U4ReOsAl6 in P-3m1 by r2SCAN (remark: doubtful) -> volume 18.8 A^3/atom
In7P4As3 in No. 160 by r2SCAN -> volume 26.9 A^3/atom
Si2CGe in Cmm2, +2% uniaxial strain along [001] by MACE-MPA-0 (machine-learned potential) -> volume 15.4 A^3/atom
V2GeO6 in No. 12, spins alternating (010) planes by PBEsol -> volume 10.1 A^3/atom